hydroxylated α-cristobalite SiO₂(101) with 4.9 single silanols per nm², reaction O-H* + ReF6 → O-ReF5* + HF (first ligand exchange), 1.63 nm² surface cell by HSE06-D3(BJ)//r²SCAN+rVV10 (remark: r2SCAN+rVV10 missed its lab check on barriers) → forward reaction barrier from the adsorbed state 0.68 eV, energy of the transition state above the separated reactants 0.32 eV, barrier for the back reaction of the adsorbed products 0.62 eV, max(Ej − Ei) over all states i and later states j of the reaction path, including the desorbed state 0.68 eV